{"formula": "tetragonal CuCr2O4", "sg": "I4_1/amd", "xc": "derived from displacements and Berry phases for the dielectric response (r2SCAN+U)", "lowest polar vibration [cm⁻¹]": 50}